Computed values

Q: What does r²SCAN molecular dynamics give for the recoil ejection of N from the surface of uncovered AlN(10-10) substrate (kick 50° from the outward normal at a random open azimuth to the N atom, which has 3 N-Al bonds to the surface and is outermost, 0.93 nm² cell at 0 K, one trajectory after a recoil of 10.58 eV)?
A: The force pulling the N back (at 7.17 fs) is 1.09 eV/Å, the force pulling the N back (at 14.41 fs) is 3.42 eV/Å, the force pulling the N back (at 24.37 fs) is 1.30 eV/Å, the force pulling the N back (at 34.81 fs) is 0.98 eV/Å, the force pulling the N back (at 49.42 fs) is 0.63 eV/Å and the force pulling the N back (at 66.58 fs) is 0.36 eV/Å.

Q: What does transition-state theory on ωB97M-V//r²SCAN+rVV10 give for the ligand transfer F* + AlCl(CH3)2 → CH3* + AlFCl(CH3), which hands CH3 to a top Zr atom (originally bonded to 6 F) on β-ZrF4(100) (1.54 nm² cell) (remark: r2SCAN+rVV10 missed its lab check on barriers; a higher saddle may lie on the way; the barrier may be largely the molecule's release from another site; the products lie above the transition state)?
A: The log10 of the rate constant of crossing the barrier in s⁻¹ (from the adsorbed state, 150 °C) is 1.9, the log10 of the rate constant of crossing the barrier in s⁻¹ (from the adsorbed state, 250 °C) is 3.9 and the log10 of the rate constant of crossing the barrier in s⁻¹ (from the adsorbed state, 350 °C) is 5.3.

Task: estimate the ωB97M-V/SMD//B3LYP-D4 result for the second transition state in the aqueous cleavage of the Si-N bond of Si(CH3)2(NH2)-NHSiH3 (a cluster model of SiCN) by F⁻ (3 further explicit waters, etchant at 1 mol/L, associative path; at this point: Si-N breaks and H transfer).
Answer: Si-N Wiberg bond order (bond to the leaving group) 0.43, intrinsic atomic orbital charge on the central Si 1.62 e and intrinsic atomic orbital charge on the leaving N -1.06 e

Task: estimate the r2SCAN result for the asymmetric 10.9° tilt grain boundary about [0001], (1 -2 1 0)/(1 -3 2 0) in hcp Ru (remark: a lower structure may exist).
Answer: radius of the largest interstitial hole, to the nearest nucleus 1.99 Å

Task: estimate the ωB97M-V//r²SCAN+rVV10 result for the reaction [C6H5S]* + Ru(tmm)(CO)3 → [C6H5S]Ru(tmm)(CO)2* + CO (Ru(tmm)(CO)3 = tricarbonyl(trimethylenemethane)ruthenium) at a full inhibitor layer of benzenethiol (bound by PhSH + NH2* → C6H5S* + NH3; 3.4 per nm²) on amorphous Si3N4 with 4.3×10¹⁴ cm⁻² NH2 and 4.3×10¹⁴ cm⁻² NH (A = 1.16 nm² per cell) (remark: not checked against measurements; a higher saddle may lie on the way; an unconfirmed saddle; its edge-sharing tetrahedra may be unusually reactive; one patch of a glass that a learned potential made; the slab has a lower form).
Answer: transition-state energy (relative to the separated reactants) 2.44 eV and activation barrier (from the adsorbed state) 3.03 eV

Q: What does B3LYP-D4/C-PCM with no outer waters give for [Fe(NH3)2(OH)(H2O)2]⁺(aq) (trigonal bipyramidal, quintet)?
A: The bond length from Fe to ammonia is 2.145 Å, the bond length from Fe to hydroxide is 1.923 Å and the bond length from Fe to water is 2.266 Å.

Task: estimate the LDA result for C-doped monoclinic ZrO2 (P21/c) with 6.25% of cation sites substituted (stress-free, Zr30C2O64 SQS supercell, one configuration) (remark: not checked against measurements).
Answer: shortest edge of the pseudocubic cell 5.120 Å, middle edge of the pseudocubic cell 5.132 Å and longest edge of the pseudocubic cell 5.274 Å

Task: estimate the LAK result for RhBi3 (space group Pnma) (r2SCAN-relaxed structure, b < a < c) (remark: without dispersion, so weakly bound layers or chains may lie too far apart).
Answer: mean Fermi velocity 5.05 ×10⁵ m/s